First-principles data

With HISS, we obtain for a (V_O + 2H) defect near the interface of SiO$_{2}$ on the polar surfaces of GaN (1.4 Å deep in a-SiO$_{2}$ on N-face GaN (000$\bar{1}$), interface 2) (remark: one site in one model; a metastable level in HSE06; the same calculation in HSE06 missed its lab check) a thermodynamic charge-state transition energy (+1/0) from the valence band top of GaN of 2.21 eV.

With TASK, we obtain for a Ga vacancy near the interface of HfO2 on GaN(0001) (0.9 Å into the GaN from interface 1, the Ga face, (0001), of GaN against HfO2, at a site bonded to 3 N + 1 O) (remark: one site in one model; the defect moves or rebonds away from this site; includes a wider rearrangement of the stack; not converged with the cell's size; the same calculation in HSE06 missed its lab check) a thermodynamic charge-state transition energy (+4/+3) from the valence band top of GaN of 0.18 eV, a thermodynamic charge-state transition energy (+3/+2) from the valence band top of GaN of 1.66 eV, a thermodynamic charge-state transition energy (+2/+1) from the valence band top of GaN of 1.27 eV and a thermodynamic charge-state transition energy (+1/-2) from the valence band top of GaN of 1.27 eV.